Simulation summary

r2SCAN on r2SCAN+rVV10 geometries run on bare (0001)-oriented slab of hexagonal La2O3, surface O atom (bonded to La, and to Mo of the adsorbate; 1.8 Å above the adsorbate-free surface's top heavy atom) beside the adsorbed product of the step MoO2Cl2 → MoO2Cl* + Cl*, adsorbed at an areal density of 0.83/nm² (remark: the product may have lower forms; a little less sure, as it converged slowly) finished: Bader charge of O with the core hole (hole charge included) = -0.65 e
ωB97M-V/C-PCM//B3LYP-D4 run on breaking of the silicon-hydrogen bond in Si(GeH3)2F-H (a molecular model of SiGe) by the F⁻ ion in water, extra explicit waters: 3, etchant: 1 M, mechanism: associative (remark: this method missed its lab check) finished: Gibbs energy of activation at 25 °C taken as the largest increase from the reactants or any preceding minimum = 98.3 kJ/mol, log10 of the reaction rate per bond in 1/s from the Eyring equation at 25 °C with 1 M etchant = -4.4